Computed values

[PBEsol ΔSCF on r²SCAN+rVV10 geometries] Si0.5Ge0.5(100)-(2×1), with one H on each dimer atom, Cl atom (in AlCl2; bonded to Al; one of 2 alike) of the adsorbed product of the step Si-H* + AlCl3 → Si-AlCl2* + HCl, coverage 0.82 per nm² (remark: its lab check passed, but had no case like this; one random arrangement of the alloy; the product may have lower forms): EB(Cl 2p3/2) (adsorbate-free surface E_vac = 0, calibrated to one experimental line) = 204.14 eV
[binary-encounter-Bethe (BEB) theory on G0W0 levels//ωB97X-D3(BJ)] gaseous Cu(OH)(Me-amd), name: (N,N'-dimethylacetamidinato)(hydroxo)copper (remark: not checked against measurements): rate coefficient for ionization by electron impact (Maxwell–Boltzmann distribution, k_BT_e = 2 eV) = 5.9e-16 m³/s, rate coefficient for ionization by electron impact (Maxwell–Boltzmann distribution, k_BT_e = 3 eV) = 4.1e-15 m³/s, rate coefficient for ionization by electron impact (Maxwell–Boltzmann distribution, k_BT_e = 5 eV) = 2.5e-14 m³/s, rate coefficient for ionization by electron impact (Maxwell–Boltzmann distribution, k_BT_e = 10 eV) = 1.3e-13 m³/s
[DFT-HSE06] wurtzite ZnO [P63mc], Ag on Zn's site next to interstitial Li, charge +1, spin 1/2, about Cs symmetry, nucleus: Zn with 4 O at 1.95 to 1.99 Å, 2.97 Å from the atom with the most spin, mean of 2 alike: eQV_zz/h (⁶⁷Zn) = -8.09 MHz, asymmetry parameter of the electric-field-gradient (EFG) tensor = 0.68, spin density integrated over the atom's Voronoi cell = 0.004 electrons, Ns↑ − Ns↓ in the atom's PAW sphere = -0.002 electrons, spin-up minus spin-down p occupation in the atom's PAW sphere = -0.002 electrons, Nd↑ − Nd↓ in the atom's PAW sphere = 0.007 electrons
[DFT-r2SCAN] O vacancy with added Cl near the interface of nitrided SiO2 on the polar faces of 4H-SiC, nitrided a-SiO2 on 4H-SiC(0001), Si face, interface 1, 0.9 Å into the SiO2 (remark: one site in one model; not checked against measurements): passivation reaction energy referenced to Cl2 molecules, with the Fermi level at midgap of 4H-SiC (negative = exothermic) = -1.79 eV, passivation energy using HCl, liberating 1/2 H2, negative when exothermic, with EF at gap centre of 4H-SiC = -0.82 eV
[PBEsol on HSE06 geometries] alpha-quartz silica [P3_221, no. 154], Cu–Hf defect pair (Cu_i–Hf_Si), charge +2, spin 1/2, about C1 symmetry, nucleus: Hf with 4 O at 1.88 to 2.02 Å, part of the defect, 2.97 Å from the atom with the most spin (remark: hardly checked against measurements for such a metal; the isotropic part lacks core polarization): A_iso(¹⁷⁷Hf) = -8.43 MHz, ¹⁷⁷Hf anisotropic hyperfine parameter b (A∥ = a + 2b) = 0.69 MHz
[DFT-HSE06] θ-alumina [C2/m, no. 12], S diffusing interstitially, path: the lowest for long-range travel along one line, charge 0 (remark: not checked against measurements): minimum eigenvalue of ΔPij = Pij(saddle) − ⟨Pij(ground state)⟩, averaged over orientations, P being the elastic dipole tensor (positive for expansion) = -1.3 eV, intermediate principal value of the saddle-point elastic dipole tensor relative to the orientation-averaged ground state (positive = expansive) = -0.9 eV, maximum eigenvalue of the elastic dipole difference P_saddle − ⟨Pgs⟩, with ⟨ ⟩ the average over orientations (positive = expansive) = 13.2 eV
[HSE06 + one-dimensional multiphonon theory] tetragonal strontium titanate, Au substitutional on Ti, total magnetic moment 1 μB for q = 0 and 0 μB for q = -1 (remark: one charge is never the lowest (negative U); depends on the cell's size; may include a distortion of the host itself; other routes probably dominate; depends on where the coupling is taken; such values missed their lab check badly, and real capture can be far faster): σp(T = 300 K) for direct multiphonon capture of a hole at a defect of charge -1 = 2.9e-15 cm², σp(T = 150 K) for direct multiphonon capture of a hole at a defect of charge -1 = 2.5e-15 cm², σp(T = 450 K) for direct multiphonon capture of a hole at a defect of charge -1 = 3.5e-15 cm², direct multiphonon hole capture coefficient at room temperature for the defect in charge state -1 = 1.9e-08 cm³/s, thermal activation energy of σp near 300 K, hole capture by the defect in charge state -1 = 0.01 eV
[HSE06 on r²SCAN geometries] amorphous InGaZnO_x (In/Ga/Zn molar ratio 5/1/3), O atom (bonded to 4 In; 2.75 Å from the defect) at an O vacancy holding one H (charge +1; as H on metal; the missing O was bonded to 4 In; nearest metals In at 2.0 Å, In at 2.0 Å, In at 2.3 Å, In at 3.6 Å and In at 3.6 Å) (remark: such values missed their lab check; a learned potential made the glass): ¹⁷O quadrupolar coupling constant C_Q = 2.37 MHz
[HISS] near-interfacial As DB backed by one Al and two Ga in the Al2O3/GaAs(001) heterostructure (As-terminated substrate), 1.0 Å into the GaAs from interface 2, the lower As-terminated (001) face of GaAs against Al2O3, total charge -1, reaction: As-H + H in a bond of the channel → bare As + H2 (remark: one path at one site in one model; the bonds that change differ from those named; not checked against measurements): energy change of the reaction (products minus reactants) = 0.00 eV
[PBEsol on HSE06 geometries] silicon, Cr–Au defect pair (Cr_i–Au_Si), charge -1, spin 2, about Cs symmetry, nucleus: Si with 4 Si at 2.31 to 2.36 Å, 4.8 Å from the atom with the most spin, mean of 2 alike (remark: not a gapped ground state in this method; sensitive to the k-mesh): spin density integrated over the atom's Voronoi cell = 0.032 electrons
[rev-vdW-DF2] SiH4 adsorbed on Si-terminated C54-TiSi2(111) precovered with 6.6 I per nm², 1.36 nm² cell (remark: this method missed its lab check on clean surfaces; the surface itself rearranges; an adsorbed state may be short-lived): surface binding energy of the adsorbate, Eb (negative if bound) = -0.20 eV
[r²SCAN+rVV10] one In atom on free-standing monolayer 1H-MoS2 with one S vacancy in the upper face, at 2% biaxial tension (remark: this method missed its lab check): adsorption energy at the most stable site, relative to the isolated atom (positive = bound) = 2.75 eV, formation energy at the most stable site, referenced to bulk In = -0.11 eV, most favorable site energy, adatom on the perfect sheet as reference = -1.03 eV
[r²SCAN on r²SCAN+rVV10 geometries] free-standing α-PbO2-type (Pbcn) GeO2(110) slab with 4 cation layers, top and bottom surfaces each with 2 H2O added per 33 Å², Miller indices of the 4.3 × 5.3 × 4.8 Å cell (remark: not checked against measurements): energy relative to bulk rutile (P42/mnm) and isolated H2O at 0 K = 0.1 meV per cation, E_rel of the parent bulk (ref. bulk rutile, P42/mnm) = 108.8 meV per cation
[r²SCAN+rVV10] a single Ir adatom at an A step (with a square microfacet) of Al(111) (remark: this method missed its lab check on metal adatoms; the adatom is metastable, as it's lower once it enters or rearranges the surface): ΔE_ads at the bottom of the step, from the free atom (negative for exothermic adsorption) = -8.378 eV
[r²SCAN+rVV10 on rev-vdW-DF2 geometries] adsorbate-free Ru(0001) surface, ordered monolayer of the phosphonic acid C18H39O3P (R-PO(OH)2 → RPO3* + H2, R = octadecyl), 4.54 molecules/nm², 2 per cell (remark: not checked against measurements): monolayer formation energy per molecule from the uncoated substrate and the vapor (negative values favorable) = -3.69 eV, work function of the bare surface = 5.16 eV
[LAK on r²SCAN geometries] amorphous In-Ga-Zn oxide (In:Ga:Zn = 1:4:1), Ga atom (bonded to 4 O at 1.82 to 1.88 Å) (the lower in coupling of 2 such), defect-free, quenched sample 5 (remark: such values missed their lab check; a learned potential made the glass): nuclear quadrupole coupling constant C_Q of ⁷¹Ga = -8.6 MHz
[harmonic transition-state theory on rev-vdW-DF2] the reaction Al(C2H5)2(hfac)* → Al(C2H5)(hfac)* + C2H5* on Al/Cu-terminated η2-CuAl(001) (axes b < c < a), hfac: hexafluoroacetylacetonate (remark: this method missed its lab check on barriers): decadic logarithm of the forward rate coefficient in s⁻¹ at 200 °C = 6.8, decadic logarithm of the forward rate coefficient in s⁻¹ at 300 °C = 7.7, decadic logarithm of the forward rate coefficient in s⁻¹ at 400 °C = 8.4, log10 of the reverse rate constant in s⁻¹ at 300 °C, per site at unit coverages = 0.6, log10 of the reactive sticking coefficient at 300 °C = 0.0
[HSE06-D3(BJ)//r²SCAN+rVV10] NH2/NH-terminated β-Si3N4(0001) (6.0 and 6.0 nm⁻², respectively), reaction B-N-H* + BCl3 → B-N-BCl2* + HCl (next cycle's ligand exchange; following N-H* + BCl3 → N-BCl2* + HCl and then N-BCl2* + NH3 → N-BCl(NH2)* + HCl and then N-BCl(NH2)* + NH3 → N-B(NH2)2* + HCl; the grafted B is bonded to one NH of the surface), slab area 1.50 nm² per cell: theoretical band gap of the thin slab before the reaction step (surface states included) = 4.17 eV, pre-reaction HOMO level of the slab relative to E_vac = -4.91 eV, energy of the slab's lowest unoccupied state relative to the vacuum level before reaction = -0.74 eV, theoretical post-reaction bandgap of the thin slab with surface states included and any volatile product desorbed = 4.42 eV, position of the slab's highest filled level on the vacuum scale following the reaction and release of any volatile product = -5.52 eV, E_LUMO of the reacted slab vs. vacuum (any gas-phase product removed) = -1.10 eV
[RPBE] a 2-atom Au cluster on TiN(111), with a full layer of F in the places of the next N, lowest form found, unreacted with the surface (remark: the same calculation in r2SCAN+rVV10 missed its lab check; an idealized termination): formation energy per atom with respect to bulk metal = 1.40 eV, average binding energy per atom of the supported cluster, free-atom reference (positive = bound) = 1.06 eV
[DFT-HSE06] Ga vacancy near the pseudomorphic Al0.5Ga0.5N/GaN(0001) interface, in GaN, 4.2 Å from interface 2 (GaN (000-1), N face, against Al0.5Ga0.5N), 4 N neighbours (remark: one site in one model; a broken-symmetry spin state; this method missed its lab check): effective U for charge state 0 = 0.69 eV
[DFT-HSE06] rhombohedral lithium niobate [R3c, no. 161], interstitial Pt (remark: a lower state may be missing; spin-orbit coupling matters here, and is left out; less sure for a partly filled d or f shell; the host's gap is unsure; the guest may have taken a host atom's site; this method missed its lab check): (4+/5+) transition level above the valence band = 0.73 eV, (4+/5+) transition level below the conduction band = 4.40 eV, (2+/4+) transition level above the valence band = 3.25 eV, (2+/4+) transition level below the conduction band = 1.88 eV, (0/2+) transition level above the valence band = 3.49 eV, (0/2+) transition level below the conduction band = 1.64 eV
[DD-PBE0 on HSE06 geometries] gallium nitride, Sn–Cd defect pair (Sn_Ga–Cd_Ga), charge +1, spin 1/2, about Cs symmetry, nucleus: Cd with 4 N at 2.13 to 2.25 Å, part of the defect, 2.25 Å from the atom with the most spin: spin density integrated over the atom's Voronoi cell = 0.043 electrons
[DFT-r2SCAN] tantalum nitride [Fm-3m, no. 225], free-standing [100] nanowire (d = 0.61 nm), wire stoichiometry Ta6N6, 12 atoms in the 1D unit cell, temperature 300 K, axial current flow (remark: not checked against measurements; partly reconstructed from the ideal cut): Sharvin conductance = 4.12 G₀, ballistic electrical conductance divided by cross-section area = 1.10 ×10¹⁵ S/m², ballistic conductance per area normalized to the bulk value = 0.740, CRTA conductivity divided by the bulk value at identical τ = 0.646
[DFT-HSE06] o-hafnium oxide [Pca2_1, no. 29], Cr diffusing interstitially, path: the lowest for long-range travel along one line, charge 0 (remark: a change of spin could lower the barrier; the supercell may bias an open shell's anisotropy; not checked against measurements): minimum eigenvalue of ΔPij = Pij(saddle) − ⟨Pij(ground state)⟩, averaged over orientations, P being the elastic dipole tensor (positive for expansion) = -2.9 eV, intermediate principal value of the saddle-point elastic dipole tensor relative to the orientation-averaged ground state (positive = expansive) = 6.7 eV, maximum eigenvalue of the elastic dipole difference P_saddle − ⟨Pgs⟩, with ⟨ ⟩ the average over orientations (positive = expansive) = 24.3 eV
[B2GP-PLYP-D3(BJ)//ωB97X-D3(BJ)] gas-phase dissociative ionization e⁻ + SnF(hmds) → Sn(hmds) + F⁺ + 2 e⁻, hmds: bis(trimethylsilyl)amido (remark: not checked against measurements): thermodynamic threshold energy at 0 K = 22.60 eV
[DFT-r2SCAN] IrAl [Pm-3m], Si migration by the vacancy mechanism, on Al's site, paired with a vacancy of Al (remark: this method missed its lab check; the ideal crystal is unstable in this method; an upper bound): extrinsic diffusion activation energy (fixed vacancy concentration) = 2.20 eV
[DFT-r2SCAN] indium phosphide, H–Cd defect pair (H_i–Cd_In), charge 0, C3v symmetry, local vibrational mode: the highest of 3 found about its light atoms, mainly a stretch of P-H: wave number within the harmonic approximation = 2403 cm⁻¹, harmonic frequency calculated in the 64-atom host supercell with one k-point = 2419 cm⁻¹, harmonic LVM frequency ω after D-for-H substitution at the defect = 1723 cm⁻¹
[rev-vdW-DF2//r²SCAN+rVV10] initially bare Mo(211), after adsorbing 6.2 N per nm², removal of one surface atom as Mo(g), 0.97 nm² cell (remark: not checked against measurements; an upper bound; its electronic state is in doubt; r2SCAN+rVV10's magnetism here may be an artefact): lowest removal energy found among the sites, with any ligands supplied by the surface = 7.23 eV
[DFT-r2SCAN] Si3Ge (space group P-4m2) in which As replaces 1.04% of the Si atoms (3.8×10²⁰ cm⁻³), ordered alloy, neutral dopants (periodic supercell), site neighbored by 2 Si and 2 Ge, pristine r2SCAN lattice, site symmetry mm2 (remark: the same calculation in HSE06 missed its lab check; another form is close in energy, and other methods may prefer it): relative change in optical effective mass due to spin-orbit coupling for the undoped host with rigid bands at the same electron density = 0.0 %
[r²SCAN-D4//ωB97X-D3(BJ)] the gas-phase dissociative electron attachment e⁻ + SnCpCl3 → SnCpCl2⁻ + Cl (remark: not checked against measurements): thermodynamic threshold energy at 0 K = -0.11 eV
[DFT-r2SCAN] amorphous In-Ga-Zn oxide (In:Ga:Zn = 1:1:2), O atom (bonded to 2 Ga and 1 Zn; 3.37 Å from the defect) at interstitial H (charge -1; as H on metal; nearest metals Zn at 1.7 Å, Ga at 1.7 Å, Zn at 2.6 Å, Ga at 3.2 Å and In at 3.3 Å) (remark: such values missed their lab check; a learned potential made the glass; usually not the lowest form at this charge; includes a lasting rearrangement of the glass): ¹⁷O quadrupolar coupling constant C_Q = 5.35 MHz, EFG tensor asymmetry = 0.17
[PBE0-D3(BJ)//ωB97X-D3(BJ)] gas-phase dipolar dissociation GaCl2(NiPr2) + e⁻ → GaCl2⁻ + NiPr2⁺ (rearranged) + e⁻ (remark: not checked against measurements): thermodynamic threshold energy at 0 K = 4.66 eV